DFT results

Crystal, Space group, Theory, Result
Y₂CuGe₄O₁₂, P1̄, HSE06 hybrid DFT, theoretical least direct gap 4.54 eV; theoretical band gap with spin-orbit coupling 4.29 eV; density 4.75 g/cm³; energy above competing phases 0 meV/atom
CaBi₂Se₄, Pm, HSE06 hybrid DFT, theoretical least direct gap 1.12 eV; theoretical band gap with spin-orbit coupling 0.55 eV